Simulation summary

Ta_Zr defect 1.1 Å beneath the Si-terminated (021) surface of ZrSi<sub>2</sub>, axes c < a < b / rev-vdW-DF2 (remark: this method missed its lab check on pure metals) / substitution energy of Ta for Zr relative to bulk Ta and bulk Zr 0.97 eV / segregation energy relative to the equivalent site 4.6 Å below the surface (negative if this site is favored) -0.13 eV
isolated slab with 2 metal-atom layers built from bulk P42/nmc ZrO<sub>2</sub> in the (001) orientation, indices defined for lattice constants 3.6, 3.6, 5.2 Å, nothing adsorbed / r2SCAN+rVV10 (remark: not checked against measurements; the k-mesh can miss a band edge) / ionization energy averaged over both surfaces 7.62 eV / electron affinity referenced to the mean vacuum level of the two surfaces 3.44 eV / calculated E<sub>g</sub> (counting any surface states) 4.18 eV
cubic Mg<sub>3</sub>Pt<sub>2</sub>Al (Fd-3m), r2SCAN-optimized geometry / r2SCAN+SOC + Boltzmann transport with a constant mean free path (remark: the same calculation in r2SCAN missed its lab check) / ordinary R<sub>H</sub> at 295 K (low-field limit, negative if electron-like) -0.349 ×10⁻¹⁰ m³/C
gaseous NbH5⁻, doublet, anion of: niobium pentahydride / ωB97X-D3(BJ) / Nb Hirshfeld charge 0.20 e / least positive hydrogen partial atomic charge (Hirshfeld) -0.26 e / most positive Hirshfeld charge on a single H atom -0.20 e / Hirshfeld spin on Nb 0.95 / minimum Hirshfeld spin population on any H atom -0.01 / maximum Hirshfeld N<sub>α</sub> − N<sub>β</sub> on one H atom 0.02
gaseous PbBr2, name: lead dibromide / binary-encounter-Bethe (BEB) theory on Hartree-Fock orbitals with an ωB97M-V threshold (remark: not checked against measurements; too low, as an outer core shell is left out) / total electron impact ionisation cross-section at 70 eV 12.3 Å² / total electron impact ionisation cross-section at 100 eV 11.3 Å² / total electron impact ionisation cross-section at 200 eV 8.21 Å² / total electron impact ionisation cross-section at 500 eV 4.50 Å² / total electron impact ionisation cross-section at 1000 eV 2.65 Å²
gaseous BMe2(OCH2CF3), name: dimethyl(2,2,2-trifluoroethoxy)borane / ωB97X-D3(BJ) / min. B-C distance (centre to ligand) 1.572 Å / maximum B–C distance (central atom to ligand) 1.582 Å / R_B–O 1.377 Å / angle subtended at B by two C atoms 122 deg / smallest ∠(C–B–O) 116 deg / widest angle at boron between B–C and B–O bonds 122 deg
the gas-phase reaction SbH2(SMe) → SbH2 + SMe / a collision-limit estimate on ωB97M-V//PBE0-D3(BJ) (remark: not checked against measurements) / upper-limit estimate of log10(k<sub>∞</sub> / s⁻¹) at T = 200 °C -7.4 / upper-limit estimate of log10(k<sub>∞</sub> / s⁻¹) at T = 300 °C -3.1 / upper-limit estimate of log10(k<sub>∞</sub> / s⁻¹) at T = 400 °C 0.0
gaseous RhMe(CO)4, name: tetracarbonyl(methyl)rhodium / B2GP-PLYP-D3(BJ)//ωB97X-D3(BJ) (remark: not checked against measurements; the ion is at best metastable) / adiabatic electron affinity 0.56 eV / anion vertical electron detachment energy (VEDE) 1.48 eV